compound & symmetry & system & theory & remark & result \\
\hline
amorphous indium gallium zinc oxide with an atomic ratio of In:Ga:Zn = 1:1:2 & - & O atom (bonded to 1 Ga and 2 Zn; 2.80 Å from the defect) at an O vacancy with one H 2.2 Å away (charge -1; as H on metal; the missing O was bonded to 2 Ga and 1 Zn; the metals nearest to the vacant site are Ga at 1.6 Å, Zn at 1.7 Å, Ga at 2.7 Å, Zn at 3.1 Å and Zn at 3.2 Å) & r2SCAN & such values missed their lab check; a learned potential made the glass; metals trap two of the electrons, and in HSE06 such forms are almost never as stable as charge +1; includes a lasting rearrangement of the glass & nuclear quadrupole coupling constant C_Q of ¹⁷O 5.09 MHz; asymmetry parameter of the nuclear quadrupole interaction 0.82 \\
4H-SiC & P6$_{3}$mc & gallium replacing silicon next to beryllium replacing silicon, 4H polytype, charge -1, on the Si site with 4 C at 1.89 to 1.90 Å, atom: C with 2 Si at 1.83 Å, 1 Be at 1.84 Å and 1 Ga at 2.06 Å, 1.8 Å from the defect & r²SCAN ΔSCF & such values missed their lab check; the ground state's spin is unsure; less sure, as charge may have moved towards the hole & C 1s core-level shift relative to the same site in the perfect crystal -1.23 eV; ΔE$_{B}$(C 1s) relative to the perfect-crystal C site average -1.21 eV; final-state contribution to the C 1s core-level shift relative to the same site in the perfect crystal -0.91 eV \\
Co & P63/mmc & under a constant hydrostatic pressure of 4 GPa, in tension along [0001], other stresses relaxed, stress and strain counted from the hydrostatic state & PBEsol & past the first instability in PBEsol & spacing of the Co-Co neighbours stretched most by the load at 12.5% strain in tension 2.617 Å; spacing of the Co-Co neighbours stretched most by the load at 15% strain in tension 2.657 Å; spacing of the Co-Co neighbours stretched most by the load at 17.5% strain in tension 2.697 Å; spacing of the Co-Co neighbours stretched most by the load at 20% strain in tension 2.738 Å; spacing of the Co-Co neighbours stretched most by the load at 22.5% strain in tension 2.779 Å; spacing of the Co-Co neighbours stretched most by the load at 25% strain in tension 2.821 Å \\
cubic BAs & F$\bar{4}$3m & zinc replacing boron, lowest-energy structure taken separately for each charge & HSE06 & not checked against measurements & change in defect formation energy at -1.5% volumetric strain under hydrostatic deformation, charge state 0 202 meV; change in defect formation energy at +1.5% volumetric strain under hydrostatic deformation, charge state 0 -197 meV; ΔE$_{f}$ at -2% biaxial strain in the (001) plane, lowest-energy defect orientation, q = 0 318 meV; change in defect formation energy at -1% strain under uniaxial stress along [110] for charge state 0, most favorable orientation 40 meV; change in defect formation energy at +1% strain under uniaxial stress along [110] for charge state 0, most favorable orientation -126 meV \\
pristine titanium (0001) substrate & - & Cl atom (bonded to 3 Ti of the surface; one of 2 alike) of reacted HfCl4 (split into Cl2Hf (on Ti) and 2 × Cl (on Ti)), coverage = 0.84/nm2 & r²SCAN ΔSCF on r²SCAN+rVV10 geometries & not checked against measurements; other products may be lower & Cl 2p3/2 binding energy shift relative to Cl bonded to Hf in gas-phase HfCl$_{4}$ (work function of the adsorbate-free surface added) -1.95 eV; Cl 2p3/2 BE shift, initial-state part (adsorbate-free surface WF added, reference: Cl bonded to Hf in gas-phase HfCl$_{4}$) 0.78 eV; Cl 2p3/2 BE shift due to final-state effects, referenced to Cl bound to Hf in HfCl$_{4}$ vapor (WF of the adsorbate-free surface added to the BE) -2.73 eV \\
2H-MoS2 (P63/mmc) with Br on 2.08% of the S sites (7.7×10²⁰ cm⁻³) & - & bulk layered crystal, periodic array of neutral dopants, at the undoped r2SCAN+rVV10 lattice, site symmetry 3m, no spin-orbit coupling & r²SCAN on r²SCAN+rVV10 geometries & not checked against measurements; another form is close in energy, and other methods may prefer it; its carriers are neither clearly free nor bound & shift on doping of the fourth-lowest level into which the conduction band edge splits (majority spin) 0.011 eV; spectral weight of the fourth-lowest level into which the conduction band edge splits (majority spin) 20 % \\
reaction Zr(CH3O)(MeCp)2(CH3)* → Zr(CH3O)(MeCp)2* + CH3* on Si-terminated ZrSi2(021) (axes c < a < b) & - & - & r²SCAN+rVV10//rev-vdW-DF2 & the same calculation in rev-vdW-DF2 missed its lab check; only an estimate, as no saddle converged & activation barrier relative to the adsorbed reactant 0.37 eV; apparent activation energy relative to the gas-phase reactant -1.25 eV \\
supported Al_6 cluster on θ-TaN(0001) terminated by a complete NH layer at the next N positions & - & - & PBEsol & an idealized termination; the same calculation in r2SCAN+rVV10 missed its lab check; reactions weren't searched for, so a lower one may exist & ΔE (surface-bond-breaking vs lowest-energy intact configuration) -2.89 eV \\